First-principles data

* tetragonal PbTiO3 (space group P4mm), +3% biaxial strain in the (001) plane, other dimensions held: DFT (PBEsol) static dielectric constant 171.0; vs experiment: unstrained PbTiO3 (perovskite, P4mm): static permittivity = 200 (approximate value)
* WMoS2Se2 (space group P-6m2): PBE+D3(BJ) (remark: doubtful) static dielectric constant 13.3
* MgZn2S2Se (space group P3m1), -1.5% biaxial strain in the (0001) plane: DFT (PBE) static dielectric constant 8.7
* Li3As (space group P6/mmm, no. 191): DFT (PBE) (remark: doubtful) static dielectric constant 8.2